First-principles data

Within WC, Pd2AgSn (P4/mmm) is found to have an energy of formation of -0.35 eV/atom.

CuInSn₂O₆ (R3) was studied in TM (remark: doubtful: it includes the strain energy of another functional's geometry), where its energy of formation equals -1.51 eV/atom.

Within PBEsol, Mo₄Ru₃Al (Pmmm) is found to have an energy of formation of 0.19 eV/atom.

Within r2SCAN, SrSiNbVO₈ (P3) is found to have an energy of formation of -2.84 eV/atom.

Within MACE-MPA-0 (machine-learned potential), Zr₃TiSe (Pm3̄m) is found to have an energy of formation of 0.07 eV/atom.

Within SOGGA, YMg₂La (Fm3̄m) is found to have an energy of formation of -0.10 eV/atom.

Cu₃Sn (I4/mmm) was studied in HSE06, where its energy of formation equals -0.02 eV/atom. In experiments on Cu3Sn (ε), the formation enthalpy is -33 kJ/mol (298 K).

Na4CuBr5 (R3m) was studied in PBEsol, where its energy of formation equals -1.30 eV/atom.

Within r2SCAN, Fe₂Rh₅Pt (I4/mmm) is found to have an energy of formation of -0.15 eV/atom.

Hf₃TaSe₈ (P3̄m1) was studied in TPSS (remark: doubtful: it includes the strain energy of another functional's geometry), where its energy of formation equals -1.21 eV/atom.

Within PBEsol, HfPt₆Ag (Amm2) is found to have an energy of formation of -0.56 eV/atom.

Within MACE-MPA-0 (machine-learned potential), SrNi₂Ge₂ (I4/mmm) is found to have an energy of formation of -0.51 eV/atom.

zirconium diselenide (ZrSe₂) (R3̄m) was studied in r2SCAN+rVV10, where its energy of formation equals -1.56 eV/atom.

PdGe₂ (Cmce) was studied in vdW-DF2 (remark: doubtful: it includes the strain energy of another functional's geometry), where its energy of formation equals 0.08 eV/atom.

Within SevenNet-l3i5 (machine-learned potential), RbKAgP (P2₁/m) is found to have an energy of formation of -0.35 eV/atom.

NaPbTiBiO₆ (F4̄3m) was studied in HSE06, where its energy of formation equals -1.68 eV/atom.

Cr4TiC5 (R-3m) was studied in HSE06, where its energy of formation equals 0.06 eV/atom.

Within PET-OMAD-S (machine-learned potential), Cd3Be2STe4 (Cm) is found to have an energy of formation of -0.40 eV/atom.

Within HSE06, 1T-NiTe2 (P-3m1) (remark: doubtful: it includes the strain energy of another functional's geometry) is found to have an energy of formation of -0.27 eV/atom. In experiments on it, the formation enthalpy is -21 kcal/mol (298 K).

ZrTaAg₈ (Cmmm) was studied in MACE-MPA-0 (machine-learned potential), where its energy of formation equals 0.08 eV/atom.

Fe₂CoNi₅ (Pmmm) was studied in PBEsol, where its energy of formation equals -0.07 eV/atom.

MoFe₃ (Cmcm) was studied in r2SCAN (remark: doubtful: it includes the strain energy of another functional's geometry), where its energy of formation equals 0.18 eV/atom.

Within PET-OMat-S (machine-learned potential), ordered PbSe₀.₈Te₀.₂ (P3m1) is found to have an energy of formation of -0.45 eV/atom.

Within WC, TaMnGe (P6̄2m) (remark: doubtful: it includes the strain energy of another functional's geometry) is found to have an energy of formation of -0.33 eV/atom.